Computed values

ordered AgGa0.5In0.5O2 (P-3m1, no. 164) by DFT (PBEsol) (remark: doubtful) → harmonic mean of the directional hole effective masses 1.253 m0
SnHgSe2 (P63mc) by vdW-DF2 → harmonic mean of the directional hole effective masses 0.890 m0
ordered Cd0.5Mg0.5Se0.25Te0.75 (Pmm2, no. 25) by DFT (r2SCAN) → harmonic mean of the directional hole effective masses 0.381 m0
cesium zirconium bromide (P-3m1, no. 164) by WC (remark: doubtful) → harmonic mean of the directional hole effective masses 1.473 m0
Mg2CdZn3Te6 (P3m1, no. 156) by DFT (PBEsol) → harmonic mean of the directional hole effective masses 0.289 m0, Hill shear modulus 16.31 GPa, E_Hill 43.43 GPa, elastic constant C11 68.24 GPa, elastic constant C12 30.35 GPa
RbBrCl2 (R-3m, no. 166) by DFT (PBEsol) → harmonic mean of the directional hole effective masses 1.792 m0, Hill shear modulus 6.13 GPa, E_Hill 15.96 GPa, elastic constant C11 22.21 GPa, elastic constant C12 10.91 GPa
Rb3In2I5 (C2/m, no. 12) by DFT (PBEsol) → harmonic mean of the directional hole effective masses 1.897 m0, Hill shear modulus 5.61 GPa, E_Hill 14.81 GPa, ν_VRH 0.319, polycrystalline P-wave velocity 2.254 km s⁻¹
Ba4OSe3 (R-3m, no. 166) by DFT (PBEsol) → harmonic mean of the directional hole effective masses 0.522 m0, Hill shear modulus 16.17 GPa, E_Hill 43.28 GPa, elastic constant C11 58.10 GPa, elastic constant C12 42.87 GPa
MgCu2GeTeSe3 (Cm, no. 8) by DFT (r2SCAN) → harmonic mean of the directional hole effective masses 0.242 m0, maximum zone-centre phonon frequency ω_max of the modelled cell 284.7 cm-1, ΔH_mix relative to MgCu2GeSe4 (I-42m) and MgCu2GeTe4 (I-42m) 11.06 meV/atom
SrAg2Se2 (I4/mmm, no. 139) by DFT (LDA) (remark: doubtful) → harmonic mean of the directional hole effective masses 0.779 m0
ordered PbS0.5Se0.25Te0.25 (I-4m2, no. 119) by DFT (r2SCAN) → harmonic mean of the directional hole effective masses 0.124 m0
Mg2BeHgTe4 (P-42m) by r2SCAN+D3(BJ) → harmonic mean of the directional hole effective masses 0.307 m0, ΔH_mix relative to Be3HgTe4 (P-43m) and Mg3HgTe4 (P-43m) 13.39 meV/atom
ordered CuGa0.5Al0.5S1.5Se0.5 (P1, no. 1) by DFT (PBEsol) → harmonic mean of the directional hole effective masses 0.406 m0, Hill shear modulus 35.23 GPa, E_Hill 92.82 GPa, ν_VRH 0.318, polycrystalline P-wave velocity 5.484 km s⁻¹
PbAl2ZrO6 (P-3m1, no. 164) by DFT (PBEsol) → harmonic mean of the directional hole effective masses 1.435 m0
ordered Cs0.75Rb0.25CaAs0.5Sb0.5 (I4mm, no. 107) by DFT (LDA) → harmonic mean of the directional hole effective masses 0.973 m0, ΔH_mix relative to Cs2Ca2AsSb (P4mm) and Rb2Ca2AsSb (P4mm) -0.371 meV/atom
Rb3Cu2I5 (Immm, no. 71) by r2SCAN+rVV10 → harmonic mean of the directional hole effective masses 1.018 m0